[AM05] Ti5NbC3N3 [Cm], Se substituting for N (next to 2 Nb and 4 Ti), 16.7% Se: density of states within about 0.4 eV of the Fermi level = 0.342 states/eV per atom
[DFT (PBEsol)] Na2LiN3C3O3 [#8]: hole mass (harmonic mean over directions) = 2.525 m_e
[PBEsol+D3(BJ)] Ge2CO2 [#119]: hole mass (harmonic mean over directions) = 0.615 m_e
[HSE06 hybrid DFT] SnSe2, sheet: electron affinity = 4.93 eV